First-principles data

Ag2AuSn in P3m1, +0.5% biaxial strain in the (0001) plane by LDA → mean Fermi velocity 10.84 10⁵ m/s
Pd1 Si1 in P213 by PBE → density of states within about 0.2 eV of the Fermi level 0.331 states/eV per atom